Simulation summary

r2SCAN ΔSCF on r2SCAN+rVV10 geometries run on bare (10-10) face of GaN, surface Ga atom (bonded to 3 N, and to I of the adsorbate; level with the adsorbate-free surface's top heavy atom) beside reacted SiH2I2 (split into H2ISi (on Ga and N) and I (on Ga)), adsorbed at an areal density of 1.01/nm² (remark: its lab check passed, but had no case like this; other products may be lower) finished: EB(Ga 2p3/2) − EB(substrate Ga 2p3/2) = 0.89 eV, ΔBE_initial(Ga 2p3/2) vs. substrate peak = 0.89 eV, final-state component of the Ga 2p3/2 CLS (referenced to the substrate line) = 0.00 eV